Computed values

gaseous MoMe3⁺ (cation of: trimethylmolybdenum) was studied in ωB97M-V//ωB97X-D3(BJ), where its GS spin multiplicity equals 3.

Within PBEsol + a wind-force scattering model, the exchange of a solute Si atom with a neighboring Cu vacancy in copper (space group #225) (jump vector (0, 0.5, 0.5) in fractional coordinates, jump length 2.53 Å) (remark: the same calculation in r2SCAN missed its lab check) is found to have a wind effective charge–resistivity product K for current along the hop direction (negative if the atom is pushed with the electrons) of -293 uOhm cm.

a single V adatom on free-standing graphene with a divacancy whose reconstruction gives three five-membered and three seven-membered rings (at the relaxed adatom position) was studied in r2SCAN+rVV10, where its V Bader charge equals 1.16 e, its V magnetic moment (Hirshfeld) equals 2.85 μ_B, its total magnetic moment equals 3 μ_B and its shortest V–C distance d_min equals 2.21 angstrom.

Within ωB97M-V/C-PCM//B3LYP-D4, Si-Si bond cleavage in Si(SiH3)2(OH)-SiH3 (a cluster model of silicon) by OH⁻ in aqueous solution (1 M etchant, 3 more waters treated explicitly, associative channel) (remark: this method missed its lab check) is found to have an overall free-energy barrier ΔG‡ (25 °C, largest climb from the reactants or any earlier minimum) of 52.5 kJ mol⁻¹ and a log10 k (Eyring, per bond, k in s⁻¹, 25 °C, 1 M etchant) of 3.6.

Within r2SCAN, a fluorine-on-oxygen substitution paired with a gallium-on-indium substitution in bixbyite indium(III) oxide (In site (6 × O, 2.13–2.23 Å), q = +1) is found to have an atoms-in-molecules (AIM) charge of one indium atom 4.4 Å from the defect's center of 1.94 e.

Within a collision-limit estimate on r2SCAN-D4//PBE0-D3(BJ), the gas-phase reaction Sc(iBu)3 → Sc(iBu)2 + iBu (remark: not checked against measurements) is found to have a common logarithm of an upper bound on the high-pressure-limit rate constant in s⁻¹ at 200 °C of -10.4, a common logarithm of an upper bound on the high-pressure-limit rate constant in s⁻¹ at 300 °C of -5.0 and a common logarithm of an upper bound on the high-pressure-limit rate constant in s⁻¹ at 400 °C of -1.2.

Within RPBE//rev-vdW-DF2, an adlayer of CHC on Si/Ti-terminated Ti5Si3(0001) (1.44 nm² cell) (remark: not checked against measurements; its magnetic state may differ from rev-vdW-DF2's; the program warned about an electronic state) is found to have an E_f per adsorbate at 0.7 nm⁻² (average, referenced to CH4(g) and H2(g)) of 1.69 eV, an E_f per adsorbate at 2.8 nm⁻² (average, referenced to CH4(g) and H2(g)) of 2.26 eV, an E_f per adsorbate at 3.5 nm⁻² (average, referenced to CH4(g) and H2(g)) of 2.59 eV, an E_f per adsorbate at 5.6 nm⁻² (average, referenced to CH4(g) and H2(g)) of 3.17 eV and an E_f per adsorbate at 6.9 nm⁻² (average, referenced to CH4(g) and H2(g)) of 3.52 eV.

the reaction Cu(iPr-amd)* → Cu(CH3CH(CH2)NC(CH3)NCH(CH3)CH3)* + H* on Al-terminated θ-CuAl2(001) precovered with 6.6 CH3 per nm² (1.83 nm² cell, iPr-amd: N,N'-diisopropylacetamidinate) was studied in RPBE//rev-vdW-DF2 (remark: the surface itself rearranges; the layer rearranges into a higher form than its reference, and a lower one may exist), where its activation energy (Ea) relative to the adsorbed reactant state equals 1.96 eV, its transition-state level on the energy profile, with the gas-phase reactant as zero equals 1.61 eV and its change in apparent activation energy relative to the clean surface, both measured from the gas phase equals 2.89 eV.